When a (311)-cut slab of NiSi₂ (thickness ≈ 15 Å, Ge substituted for the outermost Si) is calculated with DFT-PBEsol, the work function is 4.7 eV.
When Pt substituting for Pd (site 2 of 4) in HfPd9Zn2 [P4/mmm] (1 in 36) is calculated with DFT-r2SCAN, the substitution energy is 0.0 eV.
When the As(Si) defect (next to 5 Ni, 2 Pd and 2 Pt) in PtPd₂Ni₅Si₄ [Pm, No. 6] (1-in-8 replacement) is calculated with vdW-DF-cx, the DOS within ~0.4 eV of EF is 0.258 states/eV per atom.
When MgYAl [P31m, No. 157] is calculated with revTPSS, the DOS within ~0.4 eV of EF is 0.393 states/eV per atom.
When MoVW₂Se₈ [P2, No. 3] is calculated with rev-vdW-DF2, the DOS within ~0.4 eV of EF is 0.404 states/eV per atom.
We ran MACE-MPA-0 (machine-learned potential) on the (11-20) surface of TiPd4Al3 [R-3m] (6.5 Å film) and found that its surface energy σ is 1.2 J/m^2.
We ran DFT-HSE06 on the Cr(In) defect (11-fold site) in Ni₂In₃ [P3̄m1, No. 164] (1-in-18 replacement) and found that its DOS within ~0.4 eV of EF is 0.295 states/eV per atom, its spin polarisation near the Fermi level is 3.29 %, its M_tot per cell is 4.726 μB and its max. atomic spin moment ms is 3.961 μB.
We ran DFT-r2SCAN on the Cl(F) defect (2-fold site) in LiTl₄F₅ [I4/m, No. 87] (1-in-15 replacement) (remark: doubtful: it includes the strain energy of another functional's geometry) and found that its substitution energy is 2.7 eV.
We ran AM05 on a neutral Co vacancy in CoCuSn2 [P-6m2] (32-atom cell) and found that its DOS within ~0.4 eV of EF is 0.695 states/eV per atom.
We ran TM on a (100)-oriented TiVO₄ surface [I4₁md, No. 109] (thickness t = 9.7 Å) (remark: doubtful: it includes the strain energy of another functional's geometry) and found that its surface energy σ is 0.7 J/m^2.
We ran r2SCAN+SOC on the (010) surface of ZrPt6Zn5 [Cmmm] (18.0 Å film) (remark: doubtful: it includes the strain energy of another functional's geometry) and found that its surface energy σ is 1.8 J/m^2.
When InGa₂Al₃As₆ [R3, No. 146] is calculated with DFT-HSE06, the calculated largest Eg near the Fermi energy is 1.608 eV and the calculated energy separation between the highest filled and lowest empty states is 1.608 eV.
We ran optB86b-vdW on the neutral Va(In) defect in Mg₃La₃AuIn₂ [P31m, No. 157] (pure-element reservoirs, 27-atom supercell) (remark: doubtful: it includes the strain energy of another functional's geometry) and found that its formation energy is 2.0 eV.
When a neutral Mn vacancy in TaVMn [Imma] (36-atom cell) is calculated with DFT-r2SCAN (remark: doubtful: the cells may be in different spin or electronic states, so their differences needn't come from the stated change), the DOS within ~0.4 eV of EF is 0.879 states/eV per atom.
We ran DFT-r2SCAN on a (101)-oriented BaMgAu surface [P4/nmm, No. 129] (thickness t = 11.9 Å) and found that its DOS within ~0.2 eV of EF is 0.764 states/eV per atom.
We ran DFT-r2SCAN on the neutral Rh(Ti) defect in TiWRh₃Co₃ [P4̄m2, No. 115] (calculated in a cell of 32 atoms) and found that its avg. 1NN radial relaxation around the defect (+ outward, − inward) is -0.008 Å and its maximum host-atom displacement is 0.016 Å.
We ran DFT-r2SCAN on a (100)-oriented FrCuO surface [Cmcm, No. 63] (thickness t = 9.1 Å) and found that its surface energy σ is 0.2 J/m^2.
When the Tl(In) defect (11-fold site) in Pt₂In₃ [P3̄m1, No. 164] (1-in-18 replacement) is calculated with r2SCAN+SOC, the DOS within ~0.4 eV of EF is 0.239 states/eV per atom.
When a (112̄0)-oriented HgIn₄As₄Se surface [R3m, No. 160] (thickness t = 6.5 Å) is calculated with DFT-HSE06, the calculated band-gap energy is 1.2 eV.
When Al₄NPAs₂ [I4̄2m, No. 121] is calculated with DFT-PBEsol, the Debye temperature derived from elastic moduli is 480.1 K.
When a (100)-oriented CsKS surface [P4/nmm, No. 129] (thickness t = 10.1 Å) is calculated with DFT-PBEsol, the calculated band-gap energy is 1.8 eV.
We ran MEAM (force field) on a (001)-oriented CoCu₂ surface [P2/m, No. 10] (thickness t = 12.3 Å) and found that its surface energy σ is 1.4 J/m^2.
When the (110) surface of Sc3MnNi2 [P4/mmm] (8.8 Å film) is calculated with DFT-PBEsol, the work function is 3.5 eV.
When Ti₉VSi₆ [P312, No. 149] is calculated with DFT-r2SCAN, the lattice constant a is 7.413 Å and the cell length c is 5.060 Å.